Crystal & Functional & Remark & Result \\
\hline
film of β-W (111) on tetragonal Sr3SiO5 (101) & r2SCAN+rVV10 & - & minimum interfacial distance 1.89 Å; interface dipole 2.48 eV \\
Re/In2AsP (110) stack & r2SCAN & - & interfacial energy 1.20 J m-2 \\
P4/mbm Nb3B2(100) on Cmc21 WP2(010) & r2SCAN+rVV10 & - & work of interfacial separation 3.86 J m-2; minimum interfacial distance 1.95 Å; contact potential difference -1.56 eV \\
Pm-3m NiAl(111) on C2/c SrAl4O7(100) & r2SCAN+rVV10 & - & minimum interfacial distance 1.78 Å; interface dipole 2.25 eV \\
PdGa5 on AlGaN2(10-10) & r2SCAN with HSE06 band edges & this method failed its lab check & E_c − E_F at the interface 1.95 eV; E_F − E_v at the interface 2.23 eV \\
film of tetragonal HfO2 (101) on trigonal Hf2N2S (0001) & r2SCAN+rVV10 & - & work of interfacial separation 2.94 J m-2; minimum interfacial distance 2.05 Å; interface dipole 0.18 eV \\
tetragonal ZnGeP2 (110)/cubic GaP (110) stack & HSE06 & not checked against measurements & valence band discontinuity ΔE_v (positive if higher in ZnGeP2) 0.11 eV; conduction band discontinuity ΔE_c (positive if higher in ZnGeP2) -0.24 eV \\
TiN (001) on anatase-structured TiO2 (101) & r2SCAN+rVV10 with HSE06 band edges & - & E_c − E_F at the interface 0.08 eV \\
Ir (111) on Sr-terminated SrZrO3 (010) & r2SCAN+rVV10 with HSE06 band edges & - & E_c − E_F at the interface 2.21 eV \\
a-Al2O3/crystalline Hf3Al interface & r2SCAN with HSE06 band edges & a learned potential made the glass; doubtful & E_F − E_v at the interface 4.788 eV \\
film of hexagonal TaSi2 (0001) on tetragonal Cu2ZnGeSe4 (001) & r2SCAN+rVV10 & this method failed a lab check: work of separation & work of interfacial separation 1.48 J m-2 \\
Rh(111) on InTaO4(010) (wolframite structure) & r2SCAN+rVV10 & - & interfacial spacing d 2.13 Å \\